First-principles data

At the HSE06 hybrid DFT level, oxygen vacancy with 2 incorporated fluorine atoms near the interface of amorphous HfO2 on amorphous SiO2 (a-HfO2 side of interface 1, d = 0.3 Å) (remark: one site in one model; a lower structure may be missing; not checked against measurements) shows a binding energy (positive if bound) relative to 2 separate atoms of interstitial F 4.8 Å into the amorphous SiO2 (Fermi level at the VBM of amorphous HfO2) of 5.55 eV.